Calculated properties

Q: What does r2SCAN+rVV10 give for CuAlTe₂ (001) (space group P4̄m2, No. 115)?
A: The semilocal ionisation energy is 4.58 eV and the semilocal electron affinity is 3.43 eV.

Task: estimate the PBE result for C15 LaPt₂ (100).
Answer: work function 3.03 eV

Q: What does r²SCAN give for CaNi (space group Pm-3m)?
A: The density is 4.14 g/cm³, the cohesive energy is 3.25 eV/atom and the states at Fermi level is 0.366 per eV per atom.

Task: estimate the r²SCAN result for ErYIr₂ (space group Fm3̄m, No. 225) (remark: 4f moments left out; the magnetic order is undecided).
Answer: net moment 0.00 μB/atom

Task: estimate the r²SCAN result for Cs₂Zr₁₁NbTe₈ (space group P4mm, No. 99).
Answer: net moment 0.00 μB/atom

Q: What does diode avalanche simulation with ionisation coefficients from HSE06-matched PBE bands and PBE phonons give for Ga₂AsP with a thickness of 1.5 µm and a doping concentration of 1 × 10¹⁵ cm⁻³?
A: The breakdown voltage is 62.1 V.

Task: estimate the LDA result for V₇W₃Si₆ (space group P6̄2m, No. 189).
Answer: volume 12.9 Å³/atom

Task: estimate the VASP (PBEsol with hybrid band edges) result for zinc-doped GaSb with a dopant concentration of 10^16.4 cm⁻³, annealed at 400 °C after growth at 600 °C, an anion share of 0.2 and a hydrogen partial pressure of 10^−1 bar.
Answer: log10 of the holes per cm³ 18.50, acceptor level 0.0107 eV, log10 of the compensating charge per cm³ 15.16, log10 of the solubility per cm³ 20.09 and supersaturation -0.959 eV

In the lab, Ba3GeO5 (tetragonal) shows a density of 5.79 g/cm³.
Task: estimate the r²SCAN result for Ba₃GeO₅ (space group P4/ncc, No. 130).
Answer: density 5.96 g/cm³, energy above competing phases -12 meV/atom and cohesive energy 5.43 eV/atom

Q: What does our DFT code (r2SCAN) give for GaAs–GaP mixed crystal with 50% GaP and Be impurities at a density of 10^19.9 cm⁻³ (growth conditions: 1000 °C, anion share 0.67)?
A: The log10 of the holes per cm³ is 19.90, the log10 of the compensating charge per cm³ is 15.67, the log10 of the solubility per cm³ is 20.42 and the supersaturation is -0.290 eV.

Task: estimate the VASP (RPBE) result for Rh₃Pt on Rh(111).
Answer: d-band centre -1.76 eV, lowest exchange energy with the second layer 0.38 eV, height of OH above the scaling line 0.05 eV and overpotential of oxygen reduction 1.09 V

Task: estimate the PBE result for LuPt (space group Pm-3m).
Answer: volume 20.2 Å³/atom

Task: estimate the rev-vdW-DF2 result for PaTe₃ (space group P2₁/m, No. 11).
Answer: density 8.03 g/cm³, energy above competing phases -42 meV/atom and states at Fermi level 0.80 per eV per atom

Q: What does r2SCAN+rVV10 give for Ti₂N₂Se (space group P3̄m1, No. 164) (no spin)?
A: The density is 5.29 g/cm³, the cohesive energy is 5.99 eV/atom and the states at Fermi level is 0.125 per eV per atom.

Q: What does r²SCAN give for RhPtSb (space group Pnma)?
A: The volume is 17.3 Å³/atom.

Task: estimate the r²SCAN result for Sm₅Pd₂Sb (space group I4/mcm, No. 140) (remark: 4f moments left out).
Answer: net moment 0.00 μB/atom

Task: estimate the r2SCAN+rVV10 result for Nb2In5 (space group P4/mbm) (no spin).
Answer: density 8.43 g/cm³, cohesive energy 3.97 eV/atom and states at Fermi level 0.457 per eV per atom

Task: estimate the r2SCAN+rVV10 result for spinel Sn₂GeN₄ (111).
Answer: surface energy 2.15 J/m2

Q: What does r2SCAN+D4 give for NbIO₆ (space group P2₁, No. 4)?
A: The volume is 12.4 Å³/atom.

Q: What does r2SCAN+rVV10 give for ThPd₂GeSi (space group I4mm, No. 107)?
A: The net moment is 0.00 μB/atom.

Q: What does r2SCAN+rVV10 give for Th₂Ni₂I (space group P6̄m2, No. 187)?
A: The energy of formation is -0.65 eV/atom.

Task: estimate the r²SCAN result for ScNiAl₂ (space group Cmcm, No. 63).
Answer: volume 15.8 Å³/atom

Task: estimate the r²SCAN result for LiLu₂Os (space group Fm3̄m, No. 225).
Answer: energy of formation -0.30 eV/atom

Q: What does HSE06 give for SrCeTa₂O₈ (space group C2, No. 5)?
A: The calculated least direct gap is 3.16 eV.